DFT results

[DFT-HSE06] RuCu2Al6 [P-3m1], Ag on the Cu site, 1 in 8: mean density of states in a window of roughly ±0.4 eV centred on E_F = 0.301 states/eV per atom
[DFT-PBEsol] CaIr4Si2 [P42/mnm], neutral Ir-site vacancy, 28-atom cell: mean density of states in a window of roughly ±0.4 eV centred on E_F = 0.617 states/eV per atom
[DFT-HSE06] Ca4FeO5 [I4/m], (001)-oriented surface, 9.4 Å film: E_vac − E_VBM = 3.29 eV
[r²SCAN+SOC] Nb3W2Mo4 [P-3m1], (10-10)-oriented surface, 7.8 Å film: mean density of states in a window of roughly ±0.2 eV centred on E_F = 0.831 states/eV per atom
[HSEsol] CdBeZnHgTe4 [I-4]: calculated electronic band gap = 1.79 eV
[MS2] MgZnSn2As4 [I-4], Ga substituting for Sn (site 1 of 2), 1 in 10: calculated max. energy gap near E_F = 0.572 eV, calculated gap between the highest occupied and lowest unoccupied levels = 0.000 eV
[DFT-r2SCAN] Cs5Nb2S4Cl9 [Immm], W on the Nb site, 1 in 4: total spin moment per cell = 1 μ_B, largest single-site spin moment (m_max) = 0.168 μ_B
[DFT-r2SCAN] ordered Cd0.5Hg0.5Se [P1]: cell parameter a = 4.359 angstrom, b-axis lattice constant = 7.530 angstrom, lattice parameter c = 7.546 angstrom
[HSE12s] Pb2SnS2Te [P3m1], neutral Sn on the Pb site (site 2 of 4), 36-atom cell (remark: doubtful: the cells may differ in a second way, such as a distortion that only some of them made, so their differences needn't come from the stated change): calculated max. energy gap near E_F = 0.565 eV, calculated gap between the highest occupied and lowest unoccupied levels = 0.565 eV
[DFT-PBEsol] CaLa4Y [P4/mmm]: cell volume per atom = 34.6 Å^3/atom
[DFT-PBEsol] Co3Ga4 [R-3m], (0001)-oriented surface, 6.4 Å film: work function = 4.59 eV
[r²SCAN+SOC] MgTa3B8 [P6/mmm], neutral Ta-site vacancy (site 2 of 2), 48-atom cell, from the pure elements (remark: doubtful): defect formation enthalpy ΔH_f = 2.15 eV
[DFT-PBEsol] Ti6In2O [Fm-3m], (111) surface, 14.3 Å film: surface energy σ = 2.11 J m-2
[r²SCAN+rVV10] KScTi2O6 [C2/c]: calculated max. energy gap near E_F = 3.827 eV, calculated gap between the highest occupied and lowest unoccupied levels = 3.827 eV
[r²SCAN+SOC] Ta7GeCo4 [Imma], far pair: pair association energy (negative favors association) = -0.001 eV
[DFT-HSE06] YbAl2Ge2 [P-3m1], (0001) surface, 6.7 Å film (remark: doubtful: it includes the strain energy of another functional's geometry): surface energy σ = 0.86 J m-2